a free-standing (-101) film of 8 cation layers cut from monoclinic (P21/c) HfO2, with 3 × (O replaced by NH) on each face per 35 Å² cell
functional: one-shot HSE06 on r2SCAN+rVV10 orbitals and geometries
remark: not checked against measurements; sensitive to the arrangement of H
change in ionisation energy from the bare film (from the bulk band edge, mean of both faces): -1.61 eV